Computed values

Crystal  Space group  Case  Functional  Remark  Energy of formation [eV]
orthorhombic GaAl5P3As3  #25  neutral Va_P center (site 3 of 3), relative to the pure elements, supercell of 24 atoms  PET-OMAD-S (machine-learned potential)  -  3.09
monoclinic diyttrium triselenide  #12  neutral Va_Y center (site 2 of 3), supercell size: 30 atoms, chemical potential limit: Se-rich  r2SCAN meta-GGA  -  3.38
Hf2ZrS2Se4  -  neutral Hf vacancy in a sheet, 27-atom cell, from the pure elements  HSE06 hybrid DFT  doubtful: it includes the strain energy of another functional's geometry  8.53
rhombohedral HfGe3Si2N8  #160  neutral Va_N center (next to 3 Ge and 1 Si), relative to the pure elements, supercell of 28 atoms  DFT (PBEsol)  -  3.51
monoclinic ordered In0.75Al0.25P0.75Sb0.25  #6  neutral Sb_i center, relative to the pure elements, supercell of 32 atoms  MACE-MPA-0 (machine-learned potential)  -  2.39
monoclinic ordered Cd0.75Zn0.25Te  #6  neutral Va_Te center (site 3 of 4), relative to the pure elements, supercell of 32 atoms  PBEsol+D3  doubtful: it includes the strain energy of another functional's geometry  2.88
orthorhombic ordered Ba0.75Sr0.25  #63  neutral Va_Sr center, supercell size: 32 atoms, chemical potential limit: Sr-rich  HSE06 hybrid DFT  doubtful: it includes the strain energy of another functional's geometry  0.96
rhombohedral ordered In0.8Ga0.2As0.2Sb0.8  #160  neutral As_i center, relative to the pure elements, supercell of 30 atoms  r2SCAN+SOC  doubtful: it includes the strain energy of another functional's geometry  2.19
trigonal Ba3Hf2VO9  #164  neutral vanadium self-interstitial, relative to the pure elements, supercell of 30 atoms  r2SCAN meta-GGA  doubtful  3.41
Cd2ZnS3  Pmn21  neutral Cd vacancy (site 2 of 2), 24-atom cell, from the pure elements  r2SCAN+rVV10  -  4.42
rhombohedral Y5C  #166  neutral C_i center, supercell size: 24 atoms, chemical potential limit: Y-rich  DFT-LDA  doubtful: it includes the strain energy of another functional's geometry  0.06
tetragonal YMnRuC2  #119  neutral Va_Y center, relative to the pure elements, supercell of 25 atoms  HSE06 hybrid DFT  doubtful: it includes the strain energy of another functional's geometry  2.49
monoclinic ordered InAs0.25Sb0.75  #6  neutral Va_As center, relative to the pure elements, supercell of 32 atoms  r2SCAN meta-GGA  -  2.71
trigonal EuMn2As2  #164  neutral B_i center, relative to the pure elements, supercell of 30 atoms  HSE06 hybrid DFT  doubtful: it includes the strain energy of another functional's geometry  3.25
hexagonal ordered Hf0.5Zr0.5Sb0.5As0.5  #187  neutral Sb_Zr center, relative to the pure elements, supercell of 32 atoms  r2SCAN meta-GGA  -  3.95
monoclinic Ca2YAgSe4  #10  neutral Ag_Ca center (site 1 of 2), relative to the pure elements, supercell of 32 atoms  HSE06 hybrid DFT  doubtful: it includes the strain energy of another functional's geometry  4.88